Simulation summary

Task: estimate the r2SCAN result for orthorhombic Nb3Ru3Ir2 (#47).
Answer: absorption of a small sphere in water (400 to 700 nm) 7.5 μm²/μm³ and absorption of a small sphere in water (700 to 1350 nm) 3.7 μm²/μm³

Task: estimate the r2SCAN shifted to the HSE06 gap+SOC result for tetragonal CsPb2IF4 (#123).
Answer: refractive index at long wavelengths 2.00, electronic permittivity 4.00, refractive index at 589 nm 2.10, birefringence at long wavelengths 0.093, birefringence at 589 nm 0.128 and Abbe number 12

Task: estimate the r2SCAN result for orthorhombic SrMgPdZn2 (#44).
Answer: formation energy -0.4 eV per atom

Task: estimate the HSE06 result for monoclinic NaSr2ReN4 (#11).
Answer: calculated band gap 3.2 eV

Q: What does r2SCAN give for orthorhombic FeZn5 (#65)?
A: The nearest neighbours (Fe–Zn) is 2.63 Å and the nearest neighbours (Zn–Zn) is 2.63 Å.

Q: What does r2SCAN give for Y2PdSn4 (Amm2)?
A: The reflectance (450 nm) is 51 %, the reflectance (550 nm) is 56 %, the reflectance (633 nm) is 55 % and the reflectance (650 nm) is 56 %.

Q: What does r2SCAN give for monoclinic Al2Si2O7 (#12)?
A: The formation energy is -3.1 eV per atom.
As measured, Al2Si2O7 (phase not stated) has a formation enthalpy of -767.5 kcal/mol (298 K).

Task: estimate the r2SCAN result for monoclinic Hf2Cr3Mn (#12) (remark: metallic, and in good metals electrons carry most of the heat).
Answer: bulk over shear modulus 1.34, longitudinal sound speed 4.49 km/s, transverse sound speed 2.74 km/s, mean sound speed 3.03 km/s, Debye temperature 358 K and minimum lattice thermal conductivity 0.88 W/(m K)

Task: estimate the r2SCAN result for monoclinic La2Rh2Al (#15).
Answer: absorption of a small sphere in water (400 to 700 nm) 14 μm²/μm³ and absorption of a small sphere in water (700 to 1350 nm) 5.0 μm²/μm³

Q: What does r2SCAN give for La5YAu6 (Immm)?
A: The field gradient Vzz (Y) is 1.32 ×10²¹ V/m² and the field gradient's asymmetry (Y) is 0.59.

Task: estimate the r2SCAN result for Ag2PdP2O7 (C2/c).
Answer: mean Bader basin volume (Ag) 18.2 Å³, mean Bader basin volume (Pd) 20.5 Å³, mean Bader basin volume (P) 2.9 Å³ and mean Bader basin volume (O) 14.8 Å³

Task: estimate the r2SCAN result for tetragonal palladium (Pd) (#139).
Answer: plasma frequency 8.19 eV, rms Fermi velocity 5.18 ×10⁵ m/s, resistivity times mean free path 4.49 ×10⁻¹⁶ Ω m², lowest plasma frequency 8.12 eV, highest plasma frequency 8.33 eV and resistivity times mean free path along best axis 4.36 ×10⁻¹⁶ Ω m²
When Pd (Fm-3m) is measured, the plasma energy is 5.5 eV.

Q: What does r2SCAN give for cubic Co21Ga2B6 (#225)?
A: The electrons per atom (filled shells, B 2p) is 2.8 and the band centre from the Fermi level (filled shells, B 2p) is -4.66 eV.

Q: What does r2SCAN give for TiNi8 (I4/mmm)?
A: The magnetisation is 0.41 T and the spin polarisation at Fermi level is -63 %.

Task: estimate the r2SCAN result for triclinic Sc5P2 (#2).
Answer: largest spin moment within a sphere 0.22 μB

Q: What does r2SCAN give for monoclinic Nb10C7 (#12)?
A: The shear modulus is 137 GPa, the Young's modulus is 345 GPa, the Poisson ratio is 0.26, the density is 7.60 g/cm³, the hydrostatic bulk modulus is 236 GPa and the universal anisotropy index is 0.17.

Task: estimate the r2SCAN+rVV10 result for monoclinic C8H24Cl2N2Si4 (#14).
Answer: electrons per atom (filled shells, C 2p) 3.7, band centre from the valence band top (filled shells, C 2p) -3.56 eV, electrons per atom (filled shells, Cl 3p) 5.4 and band centre from the valence band top (filled shells, Cl 3p) -2.07 eV

Q: What does r2SCAN give for hexagonal MnNi6Sn (#187)?
A: The magnetisation is 0.82 T and the spin polarisation at Fermi level is -50 %.

Task: estimate the r2SCAN result for tetragonal Sc5AgAl4 (#123).
Answer: unscreened plasma energy of free electrons 2.96 eV, least unscreened plasma energy over polarisations 1.85 eV, lowest plasmon 13.84 eV, plasmonic quality −ε1/ε2 at 633 nm 0.06, sunlight absorbed by an opaque piece 43 % and daylight through a 10 nm film 21 %

Task: estimate the r2SCAN result for orthorhombic Ag4Au3Zn (#71).
Answer: unscreened plasma energy of free electrons 8.34 eV, least unscreened plasma energy over polarisations 7.89 eV, plasmonic quality −ε1/ε2 at 633 nm 6.2, sunlight absorbed by an opaque piece 13 %, daylight through a 10 nm film 54 % and width of hyperbolic range 0.00 eV

Q: What does r2SCAN+rVV10 give for tetragonal LaFeB (#129)?
A: The states at the Fermi level is 0.33 per eV per atom.

Task: estimate the r2SCAN result for Ir3Ga2S2 (R-3m).
Answer: unscreened plasma energy of free electrons 3.43 eV, lowest plasmon 22.77 eV, sunlight absorbed by an opaque piece 52 %, daylight through a 10 nm film 26 %, width of hyperbolic range 0.00 eV and mean interband ε2 from 800 to 2500 nm 12

Q: What does r2SCAN give for monoclinic Sc2Ni3Ga9 (#15)?
A: The mean Bader charge (Sc) is 1.46 e, the mean Bader charge (Ni) is -0.58 e and the mean Bader charge (Ga) is -0.13 e.

Task: estimate the r2SCAN result for orthorhombic Zr11Co4In9 (#65).
Answer: mean Bader basin volume (Zr) 16.8 Å³, mean Bader basin volume (Co) 18.5 Å³ and mean Bader basin volume (In) 24.7 Å³